DFT results

AsI⁺ formation from gas-phase AsI2 (e⁻ + AsI2 → AsI⁺ + I + 2e⁻) / CCSD(T)//ωB97X-D3(BJ) (remark: not checked against measurements) / thermodynamic threshold energy at 0 K: 10.24 eV
SiBrI⁺ formation from gas-phase SiBrI2 (e⁻ + SiBrI2 → SiBrI⁺ + I + 2e⁻) / ωB97M-V//ωB97X-D3(BJ) (remark: not checked against measurements) / thermodynamic threshold energy at 0 K: 10.31 eV
gas-phase reaction e + CClBr2 → CBr2 + Cl⁺ + 2e / ωB97M-V//ωB97X-D3(BJ) (remark: not checked against measurements) / thermodynamic threshold energy at 0 K: 15.95 eV
gas-phase dissociative electron attachment e⁻ + NbMe4 → NbMe3 + CH3⁻ / ωB97M-V//ωB97X-D3(BJ) (remark: not checked against measurements) / thermodynamic threshold energy at 0 K: 2.86 eV
gas-phase DEA channel YCl3(OH2) + e⁻ → YCl3⁻ + H2O / CCSD(T)//ωB97X-D3(BJ) (remark: not checked against measurements) / thermodynamic threshold energy at 0 K: -0.35 eV
ion-pair dissociation of gaseous YO into Y⁺ and O⁻ by electron impact / ωB97M-V//ωB97X-D3(BJ) (remark: not checked against measurements; a ground state's spin is unsure; spin-contaminated) / thermodynamic threshold energy at 0 K: 11.62 eV
the gas-phase dissociative ionization e⁻ + Ru(CO)(CNMe) → Ru(CO)⁺ + CNMe + 2 e⁻, CNMe: methyl isocyanide / PBE0-D3(BJ)//ωB97X-D3(BJ) (remark: not checked against measurements; a ground state's spin is unsure) / thermodynamic threshold energy at 0 K: 9.43 eV
dissociative electron capture by gaseous OsOF to give OsF + O⁻ / CCSD(T)//ωB97X-D3(BJ) (remark: not checked against measurements; some of this molecule's thresholds have a large triples correction; includes a large, rough spin-orbit shift) / thermodynamic threshold energy at 0 K: 4.66 eV
the gas-phase ion-pair formation e⁻ + Fe(PF3) → Fe⁺ + PF3⁻ + e⁻ / r²SCAN-D4//ωB97X-D3(BJ) (remark: not checked against measurements; a ground state's spin is unsure) / thermodynamic threshold energy at 0 K: 8.70 eV
the gas-phase dissociative electron attachment e⁻ + PCl2Br → PClBr + Cl⁻ / B2GP-PLYP-D3(BJ)//ωB97X-D3(BJ) (remark: not checked against measurements) / thermodynamic threshold energy at 0 K: -0.36 eV
gas-phase ion-pair formation e⁻ + GaCl2(OtBu) → GaCl2⁻ + OtBu⁺ (rearranged) + e⁻ / r²SCAN-D4//ωB97X-D3(BJ) (remark: not checked against measurements) / thermodynamic threshold energy at 0 K: 6.52 eV
gas-phase dissociative electron attachment e⁻ + BMe2(iPr) → BMe2 + iPr⁻ / CCSD(T)//ωB97X-D3(BJ) (remark: not checked against measurements) / thermodynamic threshold energy at 0 K: 4.34 eV
gas-phase dissociative electron attachment e⁻ + AlMePh → AlPh + CH3⁻ / ωB97M-V//ωB97X-D3(BJ) (remark: not checked against measurements) / thermodynamic threshold energy at 0 K: 1.72 eV
dissociative attachment process e + GaH2(NH2) → H + GaH(NH2)⁻ in the gas phase / ωB97M-V//ωB97X-D3(BJ) (remark: not checked against measurements) / thermodynamic threshold energy at 0 K: 2.25 eV
gas-phase dissociative ionization e⁻ + Ni(MeCp)(OH) → Ni(OH)⁺ + MeCp + 2 e⁻ / B2GP-PLYP-D3(BJ)//ωB97X-D3(BJ) (remark: not checked against measurements) / thermodynamic threshold energy at 0 K: 11.85 eV
dissociative ionization of gaseous ZrCl3(NH2) to ZrCl3⁺ + NH2 + 2e⁻ by electron impact / r²SCAN-D4//ωB97X-D3(BJ) (remark: not checked against measurements) / thermodynamic threshold energy at 0 K: 11.89 eV
the gas-phase dissociative ionization e⁻ + AlF3(SMe2) → AlF2(SMe2)⁺ + F + 2 e⁻ / r²SCAN-D4//ωB97X-D3(BJ) (remark: not checked against measurements) / thermodynamic threshold energy at 0 K: 13.10 eV
the gas-phase dissociative ionization e⁻ + PbOCl → PbCl⁺ + O + 2 e⁻ / B2GP-PLYP-D3(BJ)//ωB97X-D3(BJ) (remark: not checked against measurements) / thermodynamic threshold energy at 0 K: 9.96 eV
the gas-phase ion-pair formation e⁻ + GaH2I → GaH2⁺ + I⁻ + e⁻ / CCSD(T)//ωB97X-D3(BJ) (remark: not checked against measurements) / thermodynamic threshold energy at 0 K: 7.31 eV
SnCl2⁺ formation from gas-phase SnCl3 (e⁻ + SnCl3 → SnCl2⁺ + Cl + 2e⁻) / B2GP-PLYP-D3(BJ)//ωB97X-D3(BJ) (remark: not checked against measurements) / thermodynamic threshold energy at 0 K: 11.71 eV
gas-phase dissociative electron attachment e⁻ + SiMe2(OSiMe3)2 → CH3Si(O)(CH3)OSi(CH3)3 + SiMe3⁻, parent molecule: octamethyltrisiloxane / r²SCAN-D4//ωB97X-D3(BJ) (remark: not checked against measurements) / thermodynamic threshold energy at 0 K: 4.89 eV
gas-phase dissociative ionization e⁻ + Me-amd → CH3NCCH3⁺ + NMe + 2 e⁻, parent molecule: the neutral radical of the N,N'-dimethylacetamidinato ligand / CCSD(T)//ωB97X-D3(BJ) (remark: not checked against measurements) / thermodynamic threshold energy at 0 K: 9.01 eV
the gas-phase dissociative electron attachment e⁻ + Ir(allyl) → Ir + allyl⁻ / ωB97M-V//ωB97X-D3(BJ) (remark: not checked against measurements; unsure, as CCSD(T) disagrees; includes a large, rough spin-orbit shift) / thermodynamic threshold energy at 0 K: 2.43 eV
gas-phase dissociative ionization e⁻ + InH2(NEt2) → InH(NEt2) + H⁺ + 2 e⁻ / r²SCAN-D4//ωB97X-D3(BJ) (remark: not checked against measurements) / thermodynamic threshold energy at 0 K: 16.49 eV
gas-phase ion-pair formation e⁻ + AlBr3(NHMe2) → AlBr2(NHMe2)⁺ + Br⁻ + e⁻ / B2GP-PLYP-D3(BJ)//ωB97X-D3(BJ) (remark: not checked against measurements) / thermodynamic threshold energy at 0 K: 7.14 eV
gas-phase dissociative ionization e⁻ + InF3(py) → InF2(py)⁺ + F + 2 e⁻, py: pyridine / r²SCAN-D4//ωB97X-D3(BJ) (remark: not checked against measurements) / thermodynamic threshold energy at 0 K: 11.69 eV
the gas-phase ion-pair formation e⁻ + MoFCl4 → MoFCl3⁺ + Cl⁻ + e⁻ / PBE0-D3(BJ)//ωB97X-D3(BJ) (remark: not checked against measurements) / thermodynamic threshold energy at 0 K: 7.53 eV
CHBr2⁺ formation from gas-phase CHClBr2 (e⁻ + CHClBr2 → CHBr2⁺ + Cl + 2e⁻) / ωB97M-V//ωB97X-D3(BJ) / thermodynamic threshold energy at 0 K: 11.26 eV
the gas-phase dissociative electron attachment e⁻ + BMeI2 → BI2⁻ + CH3 / r²SCAN-D4//ωB97X-D3(BJ) (remark: not checked against measurements) / thermodynamic threshold energy at 0 K: 2.34 eV
gas-phase dissociative ionization e⁻ + ZnCl(NEtMe) → Zn(NEtMe)⁺ + Cl + 2 e⁻ / ωB97M-V//ωB97X-D3(BJ) (remark: not checked against measurements) / thermodynamic threshold energy at 0 K: 11.84 eV
gas-phase dissociative electron attachment e⁻ + HiPr-amd → CH3CHNC(CH3)NHCH(CH3)2 + CH3⁻, parent molecule: N,N'-diisopropylacetamidine / r²SCAN-D4//ωB97X-D3(BJ) (remark: not checked against measurements) / thermodynamic threshold energy at 0 K: 2.86 eV
gas-phase reaction e + RuOCl2 → RuCl2 + O⁺ + 2e / r²SCAN-D4//ωB97X-D3(BJ) (remark: not checked against measurements; a ground state's spin is unsure) / thermodynamic threshold energy at 0 K: 18.29 eV